Calculated properties

When Li₂PtO₂ in Immm, no. 71 is calculated with r2SCAN meta-GGA, the energy of formation is -1.5 eV per atom. When Cu4ScRh3(SO4)8 in C2/m is calculated with HSE06 hybrid DFT, the energy of formation is -1.3 eV per atom.